Computed values

HSE06+D3(BJ) predicts that C3H6N10O3 [P1] (at 2 GPa) (remark: doubtful) has an effective mass of electrons of 4.98 m_0.
mBJ gives M'-LuTaO4 [#13] (ε_biax = +2% in the (100) plane) (remark: doubtful) an effective mass of electrons of 2.76 m_0.
r2SCAN meta-GGA gives 3R-LaCuO2 (+1.6% (10-10) biaxial strain, out-of-plane dimension fixed) (remark: doubtful) an effective mass of electrons of 0.80 m_0.
rVV10 gives C14H8Se2 [#14] (remark: doubtful: two programs disagree under rVV10) an effective mass of electrons of 2.12 m_0.
PBEsol+D3(BJ) predicts that CClN [#107] (under 1.5 GPa) has an effective mass of electrons of 1.06 m_0.
optB88-vdW gives NbS2H [#160] an effective mass of electrons of 0.72 m_0.
HSE06 hybrid DFT predicts that 2H-YCuO2 [P63/mmc] (+2.4% biaxial strain in the (10-10) plane) has an effective mass of electrons of 0.68 m_0.
SOGGA gives C16H12N8O2 [#2] (remark: doubtful) an effective mass of electrons of 4.98 m_0.
HSE06 hybrid DFT predicts that InAlO3 [#161] (ε_biax = -1% in the (0001) plane) has an effective mass of electrons of 0.32 m_0.
r2SCAN meta-GGA predicts that Na4SeO5 [#79] has an effective mass of electrons of 0.56 m_0.
MS-B86bl gives NaAg2AlCl6 [#225] an effective mass of electrons of 0.44 m_0.
DFT (PBEsol) predicts that Mg3Sc2O6 [#160] has an effective mass of electrons of 0.79 m_0.
DFT (PBEsol) predicts that AuSb3O6 [P2/m] (at 5 GPa) has an effective mass of electrons of 1.10 m_0.
r2SCAN+D3(BJ) predicts that WMo3S6Se2 [#44] (+1.8% shear, axes [001] and [100]) has an effective mass of electrons of 0.62 m_0.
r2SCAN+D3(BJ)-ATM predicts that C14H16Cl2N2O6 [#2] (under 4 GPa) (remark: doubtful) has an effective mass of electrons of 5.14 m_0.
DFT-LDA gives Cu2MoSe4 [#121] an effective mass of electrons of 1.03 m_0.